* gaseous CpH⁺, doublet, cation of: cyclopentadiene: ωB97X-D3(BJ) zero-point energy E_ZP 2.536 eV
* isolated MgO(110) slab of 7 cation planes built from the B1 (Fm-3m) phase, nothing adsorbed on either face: r2SCAN+rVV10 (remark: not checked against measurements) surface energy γ (mean of both faces) 2.7 J/m2, energy relative to the bulk rock salt (Fm-3m) phase 598.1 meV per cation, abs. face-to-face vacuum-level offset 0.00 eV
* neutral Sc atom interacting with a neutral Ru atom in vacuum, lowest electronic state found, relative to the separated-atom limit: scalar-relativistic PBE0 (remark: not checked against measurements) potential energy of interaction with the atoms 0.6 Å apart 906.8 eV, potential energy of interaction with the atoms 0.7 Å apart 524.6 eV, potential energy of interaction with the atoms 0.8 Å apart 298.0 eV, potential energy of interaction with the atoms 0.9 Å apart 172.1 eV, potential energy of interaction with the atoms 1 Å apart 101.0 eV, potential energy of interaction with the atoms 1.1 Å apart 59.15 eV
* Al(C2H5)Cl* dissociation to AlCl* + C2H5* on Al3Ta(110)-Al: rev-vdW-DF2 (remark: this method missed its lab check; no saddle, and the path may rise further; the top lies below the separated reactants or products) activation energy along the proposed path, from the adsorbed reactant 0.57 eV
* zinc blende AlP, substitutional Cl on the P site, charge state +2: r²SCAN isotropic on-site force constant of Cl 2.4 eV/Å²
* a-InGaO (In:Ga = 2:1), O atom (bonded to 2 In and 2 Ga; 3.80 Å from the defect) at interstitial H (charge -1; as a hydroxyl; nearest metals Ga at 2.3 Å, In at 2.6 Å, Ga at 2.7 Å, In at 3.0 Å and Ga at 3.5 Å): r²SCAN (remark: not checked against measurements; a learned potential made the glass; it may ionize in a larger cell; metals trap two of the electrons, and in HSE06 such forms are almost never as stable as charge +1; includes a lasting rearrangement of the glass; without the cell's charged background, about 0.2 eV higher per unit of positive charge; with the core hole its sign may differ) O 1s binding energy shift without final-state effects, relative to the O average in the defect-free film 0.71 eV, initial-state O 1s core-level binding energy shift relative to the same atom in the defect-free structure 0.04 eV
* gaseous PdI2, name: palladium diiodide: r2SCAN-D4//ωB97X-D3(BJ) (remark: not checked against measurements) vertical IP 8.49 eV, adiabatic ionization energy (rearranged cation) 8.71 eV, adiabatic electron affinity EA_ad 3.69 eV
* wurtzite Al0.67Sc0.33N in which Ca replaces 4.17% of the cations and O replaces 4.17% of the anions, stress-free, Al30Sc16Ca2N46O2 SQS supercell, one configuration, monodomain: LDA (remark: not checked against measurements) piezoelectric coefficient e33 3.26 C m⁻², piezoelectric coefficient e31 -0.88 C m⁻², piezoelectric coefficient e15 -0.25 C m⁻², clamped-film piezoelectric coefficient e31,f -3.61 C m⁻²
* WCl5 adsorbed on bare α-Al2O3(0001), coverage 0.73 per nm², intact: rev-vdW-DF2//r2SCAN+rVV10 (remark: not checked against measurements; at best metastable, as a reacted form is lower in r2SCAN+rVV10; a bond of the surface opens) electronic adsorption energy ΔE_ads, exothermic negative -2.93 eV
* β-Si3N4 [P63/m], C on Si's site next to Ge on Si's site, charge -1, C1 symmetry, local vibrational mode: the only one found about its light atoms, mostly of atoms other than the defect's C, in a phonon gap: r²SCAN (remark: its lab check passed, but had no case like this; the defect has a further local mode, which wasn't calculated) wave number within the harmonic approximation 816 1/cm, harmonic wavenumber ν̃ with the defect's carbon-12 atom replaced by carbon-13 815 1/cm, ν̃_harm (¹⁴N → ¹⁵N at an N 1.43 Å from the defect C) 808 1/cm
* reaction Ti(N(CH3)2)3(Cp)* → Ti(cyclo[CCHCHCHCH])(N(CH3)2)3* + H* on Al-terminated Al3Ti(110): RPBE//rev-vdW-DF2 transition-state level on the energy profile, with the gas-phase reactant as zero 2.31 eV
* substitutional H on the N site (H_N) in freestanding monolayer h-BN: r2SCAN+rVV10 + spin-orbit coupling (remark: the conduction band edge is a weakly bound state; such values missed their lab check) (2+/+) defect level below the bottom of the conduction band 6.23 eV, (+/0) defect level below the bottom of the conduction band 5.39 eV, (0/-) defect level below the bottom of the conduction band 0.35 eV
* the gas-phase dissociative ionization e⁻ + La(NH2)3 → La(NH2)2 + NH2⁺ + 2 e⁻: ωB97M-V//ωB97X-D3(BJ) (remark: not checked against measurements) 0 K thermochemical limit for the reaction 15.22 eV
* bare Mo(110), tetrakis(dimethylamido)molybdenum adsorbed, 1.12 nm² cell: optB88-vdW//r2SCAN+rVV10 (remark: not checked against measurements; the adsorbed molecule has a nearly broken bond) energy change on adsorption of the intact molecule (negative if bound) -3.87 eV
* amorphous mixed oxide of indium, gallium and zinc in the atomic proportions 3:1:2, O atom (bonded to 2 In and 2 Zn; 3.37 Å from the defect) at interstitial H (charge -1; as a hydroxyl; nearest metals Zn at 2.4 Å, Zn at 2.4 Å, Zn at 2.6 Å, In at 2.6 Å and In at 2.7 Å): HSE06 on r2SCAN geometries (remark: such values missed their lab check; a learned potential made the glass; it may ionize in a larger cell; metals trap two of the electrons, and in HSE06 such forms are almost never as stable as charge +1) ¹⁷O quadrupolar coupling constant C_Q 3.14 MHz
* anatase TiO2:P,N (1 P replacing Ti, 1 N replacing O, 8-formula-unit cell), most stable configuration found, fully relaxed cell, P1 symmetry, ideal anatase axes with a ≤ b: PBEsol on r2SCAN+rVV10 geometries (remark: not checked against measurements) mean Born dynamical charge of titanium in the a direction 6.34 e, bb component of the Born effective charge tensor averaged over Ti sites 5.66 e, average c-axis Born charge of titanium 5.39 e, mean Born dynamical charge of phosphorus in the a direction 4.70 e, bb component of the Born effective charge tensor averaged over P sites 4.50 e, average c-axis Born charge of phosphorus 4.48 e